We ran optB88-vdW on Hf2Ti2CN3 (#156) and found that its volume is 11 Å³/atom. When Sb3S2 (#166) is calculated with DFT-LDA, the volume is 24 Å³/atom. When Sr2AuAs (R3m) is calculated with DFT (PBEsol), the volume is 32 Å³/atom. When cubic Mg2Ge is calculated with PET-OMAD-S (machine-learned potential), the volume is 21 Å³/atom. We ran r2SCAN meta-GGA on VCr (#221) and found that its volume is 12 Å³/atom. We ran r²SCAN+D3(BJ)-ATM on CaSnWO6 (#149) and found that its volume is 13 Å³/atom. When CaCu2Si (#194) is calculated with HSE06 hybrid DFT, the volume is 18 Å³/atom. We ran DFT (PBEsol) on Mg4SnTe5 (#139) and found that its volume is 27 Å³/atom. When ZnHgSe2 (#115) is calculated with BEEF-vdW, the volume is 28 Å³/atom. We ran r2SCAN meta-GGA on ZnB2O4 (C2/c) and found that its volume is 8 Å³/atom. When La4Ti4SiGeO18 (#8) is calculated with r2SCAN meta-GGA, the volume is 13 Å³/atom. We ran PET-OMat-S (machine-learned potential) on InGa3N2As2 (R3m) and found that its volume is 18 Å³/atom. We ran MS1 on Ba2SnF8 (#12) and found that its volume is 19 Å³/atom. We ran r2SCAN meta-GGA on Pd3Cu (#139) and found that its volume is 14 Å³/atom. When Cd2GaPN4 (#31) is calculated with HSE06 hybrid DFT, the volume is 12 Å³/atom. When HfMo2Si6 (#21) is calculated with HSE06 hybrid DFT, the volume is 14 Å³/atom.